{"compound": "reaction Ni(Cp)* → Ni* + (Cp)* on Al/Ni-terminated NiAl(110) precovered with 2.1 I per nm²", "system": "0.94 nm² cell", "method": "harmonic transition-state theory on r2SCAN+rVV10//rev-vdW-DF2", "remark": "the same calculation in rev-vdW-DF2 missed its lab check on clean surfaces' barriers; only an estimate, as no saddle converged", "log10 of the forward rate constant in s⁻¹ (200 °C)": -6.6, "log10 of the forward rate constant in s⁻¹ (300 °C)": -3.2, "log10 of the forward rate constant in s⁻¹ (400 °C)": -0.8, "log10 of the backward rate constant in s⁻¹ (300 °C, per site at unit coverages)": 6.8}
{"compound": "antipolar orthorhombic (Pbca) ZrO2 with In on 3.12% of the cation sites and Nb on 3.12% of the cation sites", "system": "stress-free, one quasi-random Zr30InNbO64 cell", "method": "LDA", "remark": "not checked against measurements", "shortest edge of the pseudocubic cell [Å]": 4.983, "middle edge of the pseudocubic cell [Å]": 5.030, "longest edge of the pseudocubic cell [Å]": 5.208}
{"compound": "gas-phase dissociative ionization e⁻ + SiMe3(SMe) → SiMe2(SMe)⁺ + CH3 + 2 e⁻", "method": "ωB97M-V//ωB97X-D3(BJ)", "remark": "not checked against measurements", "thermochemical threshold energy at 0 K [eV]": 9.84}
{"compound": "unsupported 2-cation-layer (111) slab cleaved from ferroelectric o-Hf₀.₅Zr₀.₅O₂ (Pca21)", "system": "polar axis c, Hf and Zr in alternate planes, 1×2 cell, with 1 × (O²⁻ added on the positive face and O²⁻ taken off on the negative face) per 91 Å² cell", "method": "r2SCAN+rVV10", "remark": "not checked against measurements; it may have no barrier to the lower form; only metastable", "mean cation Bader charge in cation layer 1 (counted from the polarization's positive face) [e]": 2.64, "mean cation Bader charge in cation layer 2 (counted from the polarization's positive face) [e]": 2.61}
{"compound": "hydroxylated tetragonal SrTiO3(001), SrO-ended, with 3.3 OH that bridge two Sr and 3.3 lattice OH per nm²", "system": "etch step HF(g) → F (on 2 Sr) + H (on 1 OH) (HF splitting its H-F bond, starting over Sr and O), 1.21 nm² cell", "method": "r2SCAN+rVV10", "remark": "not checked against measurements; no saddle was found; the surface is metastable, as it has a lower form", "activation barrier (from the start of the path) [eV]": 0.00}
{"compound": "cyclo[CH2CH2CHCHCH] adsorbed on Si-terminated MnP-type RhSi(011) (axes b < a < c)", "method": "RPBE//rev-vdW-DF2", "remark": "the same calculation in rev-vdW-DF2 missed its lab check", "formation energy (against CH4(g) and H2(g)) [eV]": 5.63}
{"compound": "clean (100)-oriented TiN surface", "system": "reaction SiH2I2 → SiH2I* + I* at a full inhibitor layer of butanethiol (bound by BuSH → C4H9S* + ½ H2; 5.6 per nm²), less one molecule per cell,, 1.78 nm² cell, gas at 10 Pa", "method": "transition-state theory on rev-vdW-DF2//r2SCAN+rVV10", "remark": "not checked against measurements; from a constrained structure, not a true saddle; the reference layer relaxed to a lower form; the top may be a constrained point on the way into the layer; with estimated vibrations", "Arrhenius activation energy of the reaction from the adsorbed state (400 °C) [eV]": 0.47, "log10 of the rate constant of the reaction from the adsorbed state in s⁻¹ (400 °C)": 8.6, "log10 of the reverse rate constant in s⁻¹ (400 °C)": 8.2, "log10 of the forward rate per site in s⁻¹, ignoring the reverse reaction (400 °C)": -2.4}
{"compound": "the reaction SiBr2Cl2* → SiBrCl2* + Br* on Si-terminated Mo5Si3(110)", "method": "r2SCAN+rVV10//rev-vdW-DF2", "remark": "not checked against measurements", "reaction energy (each species adsorbed separately) [eV]": -1.79}